Calculated properties

r²SCAN predicts that orthorhombic Nb3VMo4 (space group Pmmm, orthorhombic) has a plasma frequency of 7.47 eV, a vF,rms of 7.70 ×10⁵ m/s, a figure of merit ρ0λ of 7.16 ×10⁻¹⁶ Ω m², a minimum plasma frequency of 6.58 eV, a maximum plasma frequency of 8.11 eV and a ρλ product along the best axis of 6.13 ×10⁻¹⁶ Ω m².
r2SCAN+rVV10 predicts that orthorhombic CrGeOS (space group Imm2, orthorhombic) has a plasma frequency of 3.07 eV, a vF,rms of 4.10 ×10⁵ m/s, a figure of merit ρ0λ of 24.3 ×10⁻¹⁶ Ω m², a minimum plasma frequency of 1.14 eV, a maximum plasma frequency of 4.73 eV and a ρλ product along the best axis of 11.6 ×10⁻¹⁶ Ω m².
r²SCAN predicts that tetragonal V2WMn3 (space group P4/mmm, tetragonal) has a plasma frequency of 4.69 eV, a vF,rms of 4.02 ×10⁵ m/s, a figure of merit ρ0λ of 9.81 ×10⁻¹⁶ Ω m², a minimum plasma frequency of 4.31 eV, a maximum plasma frequency of 4.87 eV and a ρλ product along the best axis of 9.06 ×10⁻¹⁶ Ω m².
r²SCAN gives rhombohedral Nb2Mn3Pt (space group R-3m, rhombohedral) a plasma frequency of 1.81 eV, a vF,rms of 1.42 ×10⁵ m/s, a figure of merit ρ0λ of 23.4 ×10⁻¹⁶ Ω m², a minimum plasma frequency of 1.78 eV, a maximum plasma frequency of 1.82 eV and a ρλ product along the best axis of 23.2 ×10⁻¹⁶ Ω m².
r²SCAN predicts that orthorhombic Sc2AgGa3 (space group Fmmm, orthorhombic) has a plasma frequency of 3.66 eV, a vF,rms of 4.19 ×10⁵ m/s, a figure of merit ρ0λ of 17.0 ×10⁻¹⁶ Ω m², a minimum plasma frequency of 2.72 eV, a maximum plasma frequency of 4.33 eV and a ρλ product along the best axis of 12.7 ×10⁻¹⁶ Ω m².
r²SCAN predicts that orthorhombic Sr3Ni2Zn9 (space group Immm, orthorhombic) has a plasma frequency of 3.98 eV, a vF,rms of 4.90 ×10⁵ m/s, a figure of merit ρ0λ of 16.9 ×10⁻¹⁶ Ω m², a minimum plasma frequency of 3.37 eV, a maximum plasma frequency of 4.37 eV and a ρλ product along the best axis of 13.7 ×10⁻¹⁶ Ω m².
r²SCAN predicts that tetragonal TaNb2Sn (space group P42/mmc, tetragonal) has a plasma frequency of 3.46 eV, a vF,rms of 2.78 ×10⁵ m/s, a figure of merit ρ0λ of 12.5 ×10⁻¹⁶ Ω m², a minimum plasma frequency of 3.42 eV, a maximum plasma frequency of 3.55 eV and a ρλ product along the best axis of 11.8 ×10⁻¹⁶ Ω m².
r²SCAN gives monoclinic La2Cr2Si2N (space group C2/m, monoclinic) a plasma frequency of 1.63 eV, a vF,rms of 3.10 ×10⁵ m/s, a figure of merit ρ0λ of 57.9 ×10⁻¹⁶ Ω m², a minimum plasma frequency of 0.75 eV, a maximum plasma frequency of 2.59 eV and a ρλ product along the best axis of 23.0 ×10⁻¹⁶ Ω m².
r²SCAN gives monoclinic Ba3RhCu (space group P21/m, monoclinic) a plasma frequency of 1.68 eV, a vF,rms of 3.08 ×10⁵ m/s, a figure of merit ρ0λ of 64.4 ×10⁻¹⁶ Ω m², a minimum plasma frequency of 1.29 eV, a maximum plasma frequency of 2.14 eV and a ρλ product along the best axis of 45.3 ×10⁻¹⁶ Ω m².
r²SCAN gives monoclinic Ca5Au6Ga4 (space group Cm, monoclinic) a plasma frequency of 2.64 eV, a vF,rms of 3.57 ×10⁵ m/s, a figure of merit ρ0λ of 28.9 ×10⁻¹⁶ Ω m², a minimum plasma frequency of 1.33 eV, a maximum plasma frequency of 3.90 eV and a ρλ product along the best axis of 13.9 ×10⁻¹⁶ Ω m².
r²SCAN gives orthorhombic SrNiZn2 (space group Cmcm, orthorhombic) a plasma frequency of 4.51 eV, a vF,rms of 5.33 ×10⁵ m/s, a figure of merit ρ0λ of 14.2 ×10⁻¹⁶ Ω m², a minimum plasma frequency of 3.02 eV, a maximum plasma frequency of 5.25 eV and a ρλ product along the best axis of 11.6 ×10⁻¹⁶ Ω m².
r²SCAN predicts that rhombohedral Sc8Ge3PSe4 (space group R-3m, rhombohedral) has a plasma frequency of 2.93 eV, a vF,rms of 6.02 ×10⁵ m/s, a figure of merit ρ0λ of 35.1 ×10⁻¹⁶ Ω m², a minimum plasma frequency of 2.85 eV, a maximum plasma frequency of 2.97 eV and a ρλ product along the best axis of 34.1 ×10⁻¹⁶ Ω m².
r2SCAN+rVV10 predicts that tetragonal antimony (space group I41/amd, tetragonal) has a plasma frequency of 10.44 eV, a vF,rms of 16.0 ×10⁵ m/s, a figure of merit ρ0λ of 7.35 ×10⁻¹⁶ Ω m², a minimum plasma frequency of 10.13 eV, a maximum plasma frequency of 10.59 eV and a ρλ product along the best axis of 7.18 ×10⁻¹⁶ Ω m².
r²SCAN predicts that Y2CuSn6 (space group Cmmm) has a plasma frequency of 4.43 eV, a vF,rms of 8.39 ×10⁵ m/s, a figure of merit ρ0λ of 22.5 ×10⁻¹⁶ Ω m², a minimum plasma frequency of 2.70 eV, a maximum plasma frequency of 5.43 eV and a ρλ product along the best axis of 15.1 ×10⁻¹⁶ Ω m².
r²SCAN predicts that NiV2S4 (space group Fd-3m) has a plasma frequency of 1.50 eV, a vF,rms of 1.35 ×10⁵ m/s, a figure of merit ρ0λ of 34.8 ×10⁻¹⁶ Ω m² and a transport spin polarisation of 83 %.
r2SCAN+rVV10 gives YBiS (space group P4/nmm) a plasma frequency of 5.82 eV, a vF,rms of 12.9 ×10⁵ m/s, a figure of merit ρ0λ of 20.0 ×10⁻¹⁶ Ω m², a minimum plasma frequency of 1.48 eV, a maximum plasma frequency of 7.05 eV and a ρλ product along the best axis of 13.9 ×10⁻¹⁶ Ω m².
r²SCAN predicts that monoclinic VRh2Ir8 (space group C2/m, monoclinic) has a plasma frequency of 5.18 eV, a vF,rms of 3.97 ×10⁵ m/s, a figure of merit ρ0λ of 8.08 ×10⁻¹⁶ Ω m², a minimum plasma frequency of 5.02 eV, a maximum plasma frequency of 5.29 eV and a ρλ product along the best axis of 7.66 ×10⁻¹⁶ Ω m².
r²SCAN gives cubic Y6Zn23P (space group Fm-3m, cubic) a plasma frequency of 3.25 eV, a vF,rms of 4.80 ×10⁵ m/s and a figure of merit ρ0λ of 24.0 ×10⁻¹⁶ Ω m².
r²SCAN gives rhombohedral LaMg2Zn2Ga2 (space group R-3m, rhombohedral) a plasma frequency of 3.89 eV, a vF,rms of 7.40 ×10⁵ m/s, a figure of merit ρ0λ of 24.4 ×10⁻¹⁶ Ω m², a minimum plasma frequency of 3.13 eV, a maximum plasma frequency of 4.22 eV and a ρλ product along the best axis of 21.0 ×10⁻¹⁶ Ω m².
r²SCAN gives HfZr14Ti (space group Amm2) a plasma frequency of 2.04 eV, a vF,rms of 1.81 ×10⁵ m/s, a figure of merit ρ0λ of 23.7 ×10⁻¹⁶ Ω m², a minimum plasma frequency of 1.87 eV, a maximum plasma frequency of 2.18 eV and a ρλ product along the best axis of 19.3 ×10⁻¹⁶ Ω m².
r2SCAN+U predicts that MgW4O12 (space group P1) has a plasma frequency of 2.54 eV, a vF,rms of 5.88 ×10⁵ m/s, a figure of merit ρ0λ of 45.6 ×10⁻¹⁶ Ω m², a minimum plasma frequency of 1.93 eV, a maximum plasma frequency of 2.86 eV and a ρλ product along the best axis of 36.8 ×10⁻¹⁶ Ω m².
r²SCAN predicts that orthorhombic SrAgAl3 (space group Cmcm, orthorhombic) has a plasma frequency of 4.66 eV, a vF,rms of 7.28 ×10⁵ m/s, a figure of merit ρ0λ of 17.6 ×10⁻¹⁶ Ω m², a minimum plasma frequency of 4.31 eV, a maximum plasma frequency of 4.94 eV and a ρλ product along the best axis of 16.5 ×10⁻¹⁶ Ω m².
r²SCAN predicts that orthorhombic ScRuB4 (space group Cmmm, orthorhombic) has a plasma frequency of 3.61 eV, a vF,rms of 4.93 ×10⁵ m/s, a figure of merit ρ0λ of 20.6 ×10⁻¹⁶ Ω m², a minimum plasma frequency of 2.99 eV, a maximum plasma frequency of 4.44 eV and a ρλ product along the best axis of 13.8 ×10⁻¹⁶ Ω m².
r²SCAN predicts that Sc5Ni3 (space group P63/mcm) has a plasma frequency of 2.59 eV, a vF,rms of 2.17 ×10⁵ m/s, a figure of merit ρ0λ of 16.8 ×10⁻¹⁶ Ω m², a minimum plasma frequency of 2.22 eV, a maximum plasma frequency of 3.21 eV and a ρλ product along the best axis of 11.2 ×10⁻¹⁶ Ω m².